Simulation summary

Within ωB97M-V//ωB97X-D3(BJ), the gas-phase ion-pair formation e⁻ + SeH(vinyl) → SeH⁻ + C2H3⁺ + e⁻ (remark: not checked against measurements) is found to have a thermochemical threshold energy at 0 K of 9.43 eV.
Within r²SCAN-D4//ωB97X-D3(BJ), the reaction HfF₃(g) + e⁻ → HfF₂⁻(g) + F(g) (remark: not checked against measurements) is found to have a thermochemical threshold energy at 0 K of 6.10 eV.
Within CCSD(T)//ωB97X-D3(BJ), the gas-phase dissociative electron attachment e⁻ + SbHMe → SbMe + H⁻ (remark: not checked against measurements) is found to have a thermochemical threshold energy at 0 K of 1.86 eV.
the gas-phase dissociative ionization e⁻ + MoBr2(CO) → MoBr(CO) + Br⁺ + 2 e⁻ was studied in CCSD(T)//ωB97X-D3(BJ) (remark: not checked against measurements), where its thermochemical threshold energy at 0 K equals 14.60 eV.
the gas-phase dissociative electron attachment e⁻ + Ta(O)H(OiPr)2 → TaH(OiPr)2 + O⁻ was studied in r²SCAN-D4//ωB97X-D3(BJ) (remark: not checked against measurements; a ground state's spin is unsure), where its thermochemical threshold energy at 0 K equals 7.04 eV.
the gas-phase dissociative electron attachment e⁻ + SiH(NMe2)3 → SiH(NMe2)2⁻ + NMe2 was studied in r²SCAN-D4//ωB97X-D3(BJ) (remark: not checked against measurements), where its thermochemical threshold energy at 0 K equals 2.87 eV.
Within ωB97M-V//ωB97X-D3(BJ), Pd–O bond cleavage on electron attachment to gas-phase PdO giving O⁻ and neutral Pd (remark: not checked against measurements) is found to have a thermochemical threshold energy at 0 K of 0.68 eV.
the gas-phase dissociative ionization e⁻ + allyl → CH2CHCH⁺ (rearranged) + H + 2 e⁻ (parent molecule: allyl radical) was studied in PBE0-D3(BJ)//ωB97X-D3(BJ) (remark: not checked against measurements), where its thermochemical threshold energy at 0 K equals 11.88 eV.